| compound | symmetry | method | result |
|---|---|---|---|
| Cu$_{2}$MoBr$_{6}$ | C2/m, no. 12 | r2SCAN+U+rVV10 | Cu 3d PDOS per atom integrated over occupied states 9.6; occupied Cu 3d band center relative to the Fermi level -1.85 eV; Mo 4d PDOS per atom integrated over occupied states 4.6; occupied Mo 4d band center relative to the Fermi level -3.40 eV; Br 4p PDOS per atom integrated over occupied states 5.4; occupied Br 4p band center relative to the Fermi level -3.05 eV |
| Ta$_{2}$RhAl$_{3}$ | P6$_{3}$/mmc, no. 194 | r2SCAN | Ta 5d PDOS per atom integrated over occupied states 4.0; occupied Ta 5d band center relative to the Fermi level -1.85 eV; Rh 4d PDOS per atom integrated over occupied states 8.4; occupied Rh 4d band center relative to the Fermi level -3.13 eV; Al 3p PDOS per atom integrated over occupied states 2.3; occupied Al 3p band center relative to the Fermi level -3.73 eV |
| C$_{18}$H$_{20}$N$_{4}$O$_{8}$ | P$\bar{1}$, no. 2 | r2SCAN+rVV10 | N 2p PDOS per atom integrated over occupied states 3.0; DOS-weighted average of E − E$_{VBM}$ over occupied N 2p states -6.19 eV |
| Sc$_{2}$Zr$_{2}$BiAs | I4mm, no. 107 | r2SCAN | Bi 6p PDOS per atom integrated over occupied states 3.8; occupied Bi 6p band center relative to the Fermi level -3.41 eV; As 4s PDOS per atom integrated over occupied states 1.6; occupied As 4s band center relative to the Fermi level -11.56 eV; As 4p PDOS per atom integrated over occupied states 4.0; occupied As 4p band center relative to the Fermi level -3.68 eV |
| LaPt$_{4}$Zn$_{6}$ | P$\bar{6}$m2, no. 187 | r2SCAN | La 5d PDOS per atom integrated over occupied states 2.3; occupied La 5d band center relative to the Fermi level -2.69 eV; La 4f PDOS per atom integrated over occupied states 0.2; occupied La 4f band center relative to the Fermi level -1.96 eV; Pt 5d PDOS per atom integrated over occupied states 9.3; occupied Pt 5d band center relative to the Fermi level -3.25 eV |
| C$_{15}$H$_{10}$ClFO | P$\bar{1}$, no. 2 | r2SCAN+rVV10 | C 2p PDOS per atom integrated over occupied states 2.8; DOS-weighted average of E − E$_{VBM}$ over occupied C 2p states -4.86 eV; H 1s PDOS per atom integrated over occupied states 0.7; DOS-weighted average of E − E$_{VBM}$ over occupied H 1s states -5.85 eV; O 2p PDOS per atom integrated over occupied states 4.6; DOS-weighted average of E − E$_{VBM}$ over occupied O 2p states -2.93 eV |
| Rb2KInF6 | I4/m | r2SCAN | In 5p PDOS per atom integrated over occupied states 0.5; DOS-weighted average of E − E$_{VBM}$ over occupied In 5p states -1.77 eV; F 2p PDOS per atom integrated over occupied states 5.7; DOS-weighted average of E − E$_{VBM}$ over occupied F 2p states -0.69 eV |
| Mn$_{5}$Fe(PO$_{4}$)$_{6}$ | P1, no. 1 | r2SCAN+U | O 2p PDOS per atom integrated over occupied states 5.1; DOS-weighted average of E − E$_{VBM}$ over occupied O 2p states -3.79 eV |
| Y$_{3}$In$_{2}$Al | P4/mmm, no. 123 | r2SCAN | Al 3p PDOS per atom integrated over occupied states 2.2; occupied Al 3p band center relative to the Fermi level -2.32 eV |
| Tl6O2Se | P31m | r2SCAN+rVV10 | Tl 6s PDOS per atom integrated over occupied states 1.6; DOS-weighted average of E − E$_{VBM}$ over occupied Tl 6s states -4.60 eV; Tl 6p PDOS per atom integrated over occupied states 1.0; DOS-weighted average of E − E$_{VBM}$ over occupied Tl 6p states -3.21 eV; O 2p PDOS per atom integrated over occupied states 4.9; DOS-weighted average of E − E$_{VBM}$ over occupied O 2p states -2.47 eV |
| La$_{2}$Ni$_{3}$ZnSi$_{4}$ | P$\bar{4}$m2, no. 115 | r2SCAN | Zn 3d PDOS per atom integrated over occupied states 9.9; occupied Zn 3d band center relative to the Fermi level -7.64 eV; Si 3p PDOS per atom integrated over occupied states 3.1; occupied Si 3p band center relative to the Fermi level -3.19 eV |
| TiVMoIr | F-43m | r2SCAN | Ti 3d PDOS per atom integrated over occupied states 2.8; occupied Ti 3d band center relative to the Fermi level -2.63 eV; V 3d PDOS per atom integrated over occupied states 3.8; occupied V 3d band center relative to the Fermi level -2.47 eV; Mo 4d PDOS per atom integrated over occupied states 5.5; occupied Mo 4d band center relative to the Fermi level -2.38 eV |
| Zr$_{6}$ZnIn | P4/mmm, no. 123 | r2SCAN | Zr 4d PDOS per atom integrated over occupied states 3.2; occupied Zr 4d band center relative to the Fermi level -1.37 eV; Zn 3d PDOS per atom integrated over occupied states 9.9; occupied Zn 3d band center relative to the Fermi level -6.78 eV; In 5s PDOS per atom integrated over occupied states 1.1; occupied In 5s band center relative to the Fermi level -6.25 eV |
| Sc$_{3}$Ir$_{2}$ | P$\bar{3}$m1, no. 164 | r2SCAN | Sc 3d PDOS per atom integrated over occupied states 1.8; occupied Sc 3d band center relative to the Fermi level -2.22 eV; Ir 5d PDOS per atom integrated over occupied states 8.2; occupied Ir 5d band center relative to the Fermi level -2.73 eV |
| Pt$_{5}$ZnP | P4/mmm, no. 123 | r2SCAN | Pt 5d PDOS per atom integrated over occupied states 9.0; occupied Pt 5d band center relative to the Fermi level -3.35 eV; Zn 3d PDOS per atom integrated over occupied states 10; occupied Zn 3d band center relative to the Fermi level -6.92 eV; P 3p PDOS per atom integrated over occupied states 3.5; occupied P 3p band center relative to the Fermi level -6.10 eV |
| BaRhAuBi$_{2}$ | P2$_{1}$/m, no. 11 | r2SCAN+rVV10 | Ba 5p PDOS per atom integrated over occupied states 6.0; occupied Ba 5p band center relative to the Fermi level -13.66 eV; Rh 4d PDOS per atom integrated over occupied states 8.6; occupied Rh 4d band center relative to the Fermi level -2.13 eV; Au 5d PDOS per atom integrated over occupied states 9.8; occupied Au 5d band center relative to the Fermi level -4.43 eV |
| CeAmS$_{3}$ | Pnma, no. 62 | r2SCAN | S 3p PDOS per atom integrated over occupied states 4.5; occupied S 3p band center relative to the Fermi level -2.89 eV |
| HfPdGa2 | Cmcm | r2SCAN | Hf 5d PDOS per atom integrated over occupied states 3.0; occupied Hf 5d band center relative to the Fermi level -2.73 eV; Pd 4d PDOS per atom integrated over occupied states 9.2; occupied Pd 4d band center relative to the Fermi level -4.32 eV; Ga 4s PDOS per atom integrated over occupied states 1.0; occupied Ga 4s band center relative to the Fermi level -7.65 eV |
| Al$_{4}$As$_{2}$O$_{9}$ | Pbam, no. 55 | r2SCAN | Al 3p PDOS per atom integrated over occupied states 0.7; DOS-weighted average of E − E$_{VBM}$ over occupied Al 3p states -4.19 eV; As 4s PDOS per atom integrated over occupied states 1.4; DOS-weighted average of E − E$_{VBM}$ over occupied As 4s states -6.99 eV; As 4p PDOS per atom integrated over occupied states 1.7; DOS-weighted average of E − E$_{VBM}$ over occupied As 4p states -4.02 eV |
| Y10Sb3Se7 | C2/m | r2SCAN+rVV10 | Y 4d PDOS per atom integrated over occupied states 2.1; Sb 5s PDOS per atom integrated over occupied states 1.5; occupied Sb 5s band center relative to the Fermi level -10.28 eV; Sb 5p PDOS per atom integrated over occupied states 3.9; occupied Sb 5p band center relative to the Fermi level -3.24 eV; Se 4p PDOS per atom integrated over occupied states 4.6 |
| Sc2HfNi4Ge4 | Immm | r2SCAN | Sc 3d PDOS per atom integrated over occupied states 1.9; occupied Sc 3d band center relative to the Fermi level -2.32 eV; Hf 5d PDOS per atom integrated over occupied states 3.1; occupied Hf 5d band center relative to the Fermi level -2.63 eV; Ni 3d PDOS per atom integrated over occupied states 8.9; occupied Ni 3d band center relative to the Fermi level -2.11 eV |
| KAlGeSe$_{3}$ | P2$_{1}$/m, no. 11 | r2SCAN+rVV10 | Se 4p PDOS per atom integrated over occupied states 4.6; DOS-weighted average of E − E$_{VBM}$ over occupied Se 4p states -2.98 eV |
| AgCd$_{2}$AlO$_{4}$ | I$\bar{4}$2m, no. 121 | r2SCAN | O 2p PDOS per atom integrated over occupied states 5.3; DOS-weighted average of E − E$_{VBM}$ over occupied O 2p states -2.88 eV |
| Sr$_{2}$BiAs$_{2}$ | P4/mbm, no. 127 | r2SCAN+rVV10 | Bi 6s PDOS per atom integrated over occupied states 1.9; occupied Bi 6s band center relative to the Fermi level -10.58 eV; Bi 6p PDOS per atom integrated over occupied states 3.2; occupied Bi 6p band center relative to the Fermi level -2.40 eV; As 4s PDOS per atom integrated over occupied states 1.8; occupied As 4s band center relative to the Fermi level -9.58 eV |